Computed values

Mg<sub>2</sub>Hf<sub>2</sub>Pd (space group I4/mmm) by HISS => volume 21 Å³ per atom
MgBe2ZnS4 (space group P-42m) by B3PW91 => lowest optical phonon at the zone centre (negative if imaginary) 118.0 cm⁻¹